Calculated properties

At the optB88-vdW//rev-vdW-DF2 level, Zn atom adsorbed on the Ir(111) surface (remark: the same calculation in rev-vdW-DF2 missed its lab check) shows an adsorption energy (negative if bound) of -1.68 eV and a formation energy (against Zn(s)) of -0.62 eV. At the RPBE-D3//r2SCAN+rVV10 level, benzene adsorbed on Si(100)-(2×1), with one OH and one H on each dimer, and every OH on the same side of the row (molecular adsorption, coverage 0.85 nm⁻²) (remark: not checked against measurements) shows an adsorption energy (negative if bound) of -0.40 eV. At the ωB97M-V//r2SCAN+rVV10 level, WOF4 on hydroxylated α-Al2O3(0001) with 15.3 bridging OH per nm² (molecular adsorption, coverage 0.73 nm⁻²) (remark: not checked against measurements) shows an adsorption energy (negative if bound) of -1.44 eV. According to RPBE//rev-vdW-DF2, AlH2[CH3C(NCH3)2] adsorbed on Al/Rh-terminated RhAl(110) (Me-amd: N,N'-dimethylacetamidinate) (remark: the same calculation in rev-vdW-DF2 missed its lab check) has an adsorption energy (negative if bound) of -2.54 eV and a formation energy (against Al(s), CH4(g), NH3(g) and H2(g)) of 2.45 eV. According to CCSD(T)-corrected RPA+rSE//r2SCAN+rVV10, AlMe3 adsorbed on α-quartz SiO2(0001) with 9.7 F per nm² (coverage 0.70 per nm², intact) (remark: not checked against measurements; counts from the monomer, though the vapour can be largely dimers; at best metastable, as a reacted form is lower in r2SCAN+rVV10) has an adsorption energy (negative if bound) of -0.37 eV. At the optB88-vdW//rev-vdW-DF2 level, Ru(CO)4 adsorbed on Ru(0001) (remark: the same calculation in rev-vdW-DF2 missed its lab check; some starts fell apart, so it may be short-lived) shows an adsorption energy (negative if bound) of -3.91 eV and a formation energy (against Ru(s), CH4(g), H2O(g) and H2(g)) of 4.67 eV. At the rev-vdW-DF2 level, SiCl3F on the Si-terminated C49-TiSi2(021) surface (a < c < b) (remark: this method missed its lab check) shows an adsorption energy (negative if bound) of -0.34 eV and a formation energy (against HF(g), SiH4(g), HCl(g) and H2(g)) of -3.98 eV. According to RPBE//rev-vdW-DF2, N2 adsorbed on Mo(110) precovered with 7.1 NH per nm² (1.12 nm² cell) (remark: the same calculation in rev-vdW-DF2 missed its lab check on clean surfaces; the layer has a lower arrangement that the search missed; the search may have missed a lower arrangement of the layer) has an adsorption energy (negative if bound) of -0.17 eV and a change in adsorption energy from the clean surface (positive if weaker) of 0.60 eV. At the RPBE//rev-vdW-DF2 level, SiCl3CH2CHCH2 adsorbed at the Si-terminated (011) face of MnP-structured RhSi, with axes b < a < c (remark: the same calculation in rev-vdW-DF2 missed its lab check) shows an adsorption energy (negative if bound) of 0.12 eV and a formation energy (against CH4(g), SiH4(g), HCl(g) and H2(g)) of 1.25 eV. According to r2SCAN+rVV10, BCl3 adsorbed on bare monoclinic HfO2(001) (coverage 0.95 per nm², intact) (remark: not checked against measurements; the surface is metastable, as it has a lower form; at best metastable, as a reacted form is lower in r2SCAN+rVV10; a bond of the surface opens) has an adsorption energy (negative if bound) of -3.03 eV. At the optB88-vdW//rev-vdW-DF2 level, atomic chlorine on the silicon-terminated (112) face of tetragonal MoSi2 precovered with nitrogen at 7.3 atoms/nm² (cell cross-section 1.24 nm^2) (remark: the same calculation in rev-vdW-DF2 missed its lab check on clean surfaces; the surface itself rearranges; the layer has a lower arrangement that the search missed; may include a further rebuilding of the surface) shows an adsorption energy (negative if bound) of -3.77 eV and a change in adsorption energy from the clean surface (positive if weaker) of -0.01 eV. At the RPBE-D3//r2SCAN+rVV10 level, SiH2I2 precursor or reactant on a fluorinated hexagonal wurtzite ZnO(10-10) surface with 11.9 fluorine atoms per nm² (molecular adsorption, coverage 0.75 nm⁻²) (remark: not checked against measurements; the surface is metastable, as it has a lower form; at best metastable, as a reacted form is lower in r2SCAN+rVV10) shows an adsorption energy (negative if bound) of -0.50 eV. At the rev-vdW-DF2//r2SCAN+rVV10 level, MeCHO adsorbed on β-Si3N4(0001) with 6.0 F and 6.0 NH per nm² (molecular adsorption, coverage 0.67 nm⁻²) (remark: not checked against measurements) shows an adsorption energy (negative if bound) of -0.45 eV. According to rev-vdW-DF2//r2SCAN+rVV10, SiMe2(NMe2)2 adsorbed on bare bixbyite In2O3(111) (molecular adsorption, coverage 0.56 nm⁻²) (remark: not checked against measurements) has an adsorption energy (negative if bound) of -1.41 eV. At the r2SCAN+rVV10 level, SiCl4 on the unpassivated (111) face of bixbyite-phase Y2O3 (molecular adsorption, coverage 0.52 nm⁻²) (remark: not checked against measurements; at best metastable, as a reacted form is lower in r2SCAN+rVV10) shows an adsorption energy (negative if bound) of -0.77 eV. At the RPBE//rev-vdW-DF2 level, SiHF3 adsorbed on Si-terminated tetragonal WSi2(112) (remark: the same calculation in rev-vdW-DF2 missed its lab check) shows an adsorption energy (negative if bound) of 0.09 eV and a formation energy (against HF(g), SiH4(g) and H2(g)) of -3.43 eV. According to r2SCAN+rVV10, ZrCl4 on H-terminated Si0.5Ge0.5(100)-(2×1), with one H per dimer atom (molecular adsorption, coverage 0.82 nm⁻²) (remark: not checked against measurements; one random arrangement of the alloy) has an adsorption energy (negative if bound) of -0.52 eV. At the RPBE//rev-vdW-DF2 level, Al(hfac)(CH3)2 adsorbed on Cu(111) (hfac: hexafluoroacetylacetonate) (remark: the same calculation in rev-vdW-DF2 missed its lab check) shows an adsorption energy (negative if bound) of 0.41 eV and a formation energy (against Al(s), CH4(g), H2O(g), HF(g) and H2(g)) of 11.46 eV. According to optB88-vdW//rev-vdW-DF2, Hacac adsorbed on Ru/Si-terminated CsCl-type RuSi(110) (Hacac: acetylacetone (enol)) (remark: the same calculation in rev-vdW-DF2 missed its lab check) has an adsorption energy (negative if bound) of -0.95 eV and a formation energy (against CH4(g), H2O(g) and H2(g)) of 4.27 eV. At the RPBE-D3//r2SCAN+rVV10 level, Hf(NMe2)4 adsorbed on bare anatase TiO2(101) (molecular adsorption, coverage 0.52 nm⁻²) (remark: not checked against measurements; partly dissociated, with a bond stretched by over 18%) shows an adsorption energy (negative if bound) of -2.78 eV. At the ωB97M-V//r2SCAN+rVV10 level, Ti(OiPr)4 adsorbed on bare rutile SnO2(110) (coverage 0.58 per nm², intact) (remark: not checked against measurements; depends on the slab's thickness) shows an adsorption energy (negative if bound) of -3.65 eV.